Simulation summary

H diffusion along the Σ3(112)[11̄0] symmetric tilt GB in bcc Mo by r2SCAN (remark: this method missed its lab check) => segregation energy from its most stable site in bulk Mo (negative if bound) -0.56 eV